ZrTiIr₂Co₂Zn₂ (P4̄m2), neutral Ti antisite on the Ir site, 32 atoms per supercell by DFT (r2SCAN) => electronic density of states near the Fermi level (within about 0.4 eV) 0.428 states/eV per atom, spin polarization P close to the Fermi level 8.07 %, total magnetization of the cell 1.679 μB, highest spin magnetic moment among all atomic sites 1.216 μB
InB₄P₅ (Cm), neutral In antisite on the P site (next to 3 B), 30 atoms per supercell by DFT (r2SCAN) => electronic density of states near the Fermi level (within about 0.4 eV) 0.114 states/eV per atom
Hf₃Zr₃CN₅ (P3m1), neutral vacancy on the N sublattice (site 5 of 5), 36 atoms per supercell by DFT (PBEsol) => electronic density of states near the Fermi level (within about 0.4 eV) 0.269 states/eV per atom
HgSbP (P3m1) by hybrid DFT (HSE06) => electronic density of states near the Fermi level (within about 0.4 eV) 0.254 states/eV per atom
Ti8Al2CN5 (P-3m1), O substituting for N (site 3 of 3), 5% O by DFT (r2SCAN) => electronic density of states near the Fermi level (within about 0.4 eV) 0.334 states/eV per atom
Ba₂Au₄Zn₃Ga (P4̄m2), neutral Au antisite on the Zn site (5-fold site), 30 atoms per supercell by mBEEF => electronic density of states near the Fermi level (within about 0.4 eV) 0.418 states/eV per atom
Zr₂V₃W (R3̄m), Nb incorporated on the Zr sublattice, doped with 12.5% niobium by rev-vdW-DF2 => electronic density of states near the Fermi level (within about 0.4 eV) 1.350 states/eV per atom
L12 Pt₃Al by HSE12 => electronic density of states near the Fermi level (within about 0.4 eV) 0.463 states/eV per atom
Mg₂In₉Ga (P4/mmm), Sn incorporated on the Mg sublattice, 1/4 substitution by r²SCAN+rVV10 => electronic density of states near the Fermi level (within about 0.4 eV) 0.399 states/eV per atom
TiCu₂ (Cmcm), (100) face, 11.8 Å thick film by hybrid DFT (HSE06) => electronic density of states near the Fermi level (within about 0.4 eV) 0.680 states/eV per atom
Y₇TaIr₆Au₂ (I4/mmm), intermediate pair by HISS => electronic density of states near the Fermi level (within about 0.4 eV) 0.454 states/eV per atom
δ-WN (P-6m2), B substituting for N, 3.7% B by rMS-RPBEl => electronic density of states near the Fermi level (within about 0.4 eV) 0.471 states/eV per atom
IrBi₃O₇ (Cmcm), N incorporated on the O sublattice (site 2 of 4), 1/28 substitution by DFT (r2SCAN) => electronic density of states near the Fermi level (within about 0.4 eV) 0.274 states/eV per atom
KNa₂NiO₂ (I4/mmm), Mn incorporated on the Ni sublattice, 1/5 substitution by DFT (PBEsol) => electronic density of states near the Fermi level (within about 0.4 eV) 0.387 states/eV per atom, spin polarization P close to the Fermi level -94.63 %, total magnetization of the cell 8 μB
SrLa3Ti4O12 (Pmm2), N substituting for O (site 2 of 6), 1 in 24 by DFT (PBEsol) => electronic density of states near the Fermi level (within about 0.4 eV) 0.338 states/eV per atom
B11 TiAu, Zr incorporated on the Au sublattice, doped with 12.5% zirconium by hybrid DFT (HSE06) => electronic density of states near the Fermi level (within about 0.4 eV) 0.533 states/eV per atom
MgAu₅As (P4/mmm) by r²SCAN+rVV10 => electronic density of states near the Fermi level (within about 0.4 eV) 0.352 states/eV per atom
Hf₂TaSe₆, neutral vacancy on the Se sublattice (next to 3 Hf) in a sheet, 27 atoms per supercell by DFT (PBEsol) (remark: doubtful) => electronic density of states near the Fermi level (within about 0.4 eV) 0.381 states/eV per atom
Ti2GaN (P63/mmc), Mn substituting for Ti, 1 in 16 by DFT (PBEsol) => electronic density of states near the Fermi level (within about 0.4 eV) 0.467 states/eV per atom, spin polarization P close to the Fermi level 4.04 %, total magnetization of the cell 2.422 μB, highest spin magnetic moment among all atomic sites 2.219 μB
NbVCu₂Ge₄ (P4mm), neutral vacancy on the Cu sublattice, 32 atoms per supercell by vdW-DF-C09 => electronic density of states near the Fermi level (within about 0.4 eV) 0.329 states/eV per atom
SrPt₂CuSi₂ (P3̄m1) by DFT (r2SCAN) => electronic density of states near the Fermi level (within about 0.4 eV) 0.315 states/eV per atom
Zr4CoCu3 (Pmm2), neutral Zr vacancy (next to 7 Cu), 32-atom cell by rMS-RPBEl => electronic density of states near the Fermi level (within about 0.4 eV) 0.949 states/eV per atom
Au (C2/m) by DFT (LDA) (remark: doubtful) => electronic density of states near the Fermi level (within about 0.4 eV) 0.248 states/eV per atom
Cu9Zn2Ge (P4/mmm) by SG4 => electronic density of states near the Fermi level (within about 0.4 eV) 0.293 states/eV per atom